Simulation summary

Crystal	Case	Theory	Remark	Shortest bond length between an W atom of the adsorbate and an Si atom of the surface [angstrom]
WOCl4 adsorbed on the clean Si-Co-Si-terminated CoSi2(111) surface	molecularly adsorbed at 0.91 per nm²	rev-vdW-DF2	partly dissociated, with a bond stretched by over 18%; at best metastable, as a reacted form is lower in r2SCAN+rVV10	2.53